Calculated properties

compound  space group  functional  formation energy [eV/atom]
F$_{12}$Fr$_2$Ga$_3$Li  R-3m, no. 166  DFT-r2SCAN  -3.0
MgNiTi(PO4)3  R3c  r2SCAN+U  -2.5